Calculated properties

Formula, Symmetry, Functional, Remark, Result
trigonal rhodium telluride (Rh₂Te₃), P3̄1m, r²SCAN, the magnetic order is undecided, E(lowest non-FM order) − E(FM) 1 meV per magnetic atom
orthorhombic TlSnSeCl, Pmmn, optB86b-vdW, -, formation enthalpy -0.8 eV/atom
K3Ag2Au2Se2, P-3m1, r²SCAN, -, "transport spin polarization (negative if minority spins dominate) 0.0 %; lowest plasma frequency ωp along any direction 0.37 eV; maximum directional plasma frequency ωp,max 3.09 eV; electron mean free path–resistivity product λρ_0 81.9 10⁻¹⁶ Ω m²; resistivity–mean free path product along the most favorable axis 55.4 10⁻¹⁶ Ω m²; vF 10.52 10⁵ m/s"
triclinic CsAu(IO₃)₄, P1, "PBEsol, static, by perturbation theory", -, zero-frequency second-order non-linear optical coefficient d of the powder 17.12 pm/V; static SHG d_max (parallel polarizations) 30.63 pm/V
orthorhombic La-Mg-Cu compound La₂MgCu₂, Cmmm, r²SCAN, -, magnetic moment 0.0 Bohr magnetons per atom
Li2AlBS4, I-4, r²SCAN, -, mass density 2.15 g/cm3; cohesive energy of the solid 4.26 eV/atom
tetragonal strontium iridium hydride (Sr₂IrH₄), I4/mmm, r²SCAN, -, magnetic moment 0.0 Bohr magnetons per atom
LuAsO4, I41/amd, DD-r²SCANH with spin-orbit coupling, -, calculated bandgap energy 7.6 eV
LaAlSi2, P-3m1, "phonons alone in r²SCAN, at 300 K", -, r2SCAN electron mean free path at 300 K 9.0 nm
orthorhombic cesium silver niobium telluride (Cs₂AgNbTe₄), Fddd, r²SCAN+rVV10, -, formation enthalpy -0.8 eV/atom
tetragonal HgZnGeS₄, I4̄, r²SCAN with independent particles and HSE06's gap, -, high-frequency dielectric constant ε∞ in the independent-particle approximation 5.86; Abbe number 10.5; spread of the absorption onset energy E_onset between polarisations 0.06 eV; theoretical maximum solar cell efficiency for a film 500 nm thick 6.6 %; linear absorption coefficient at a wavelength of 589 nm 0.00 per μm
hexagonal europium platinum boride (EuPt₄B), P6/mmm, r²SCAN, -, largest atom-resolved magnetic moment 6.68 Bohr magnetons; magnetization 0.79 T; Fermi-level spin polarization magnitude 64 %; E(lowest non-FM order) − E(FM) 5 meV per magnetic atom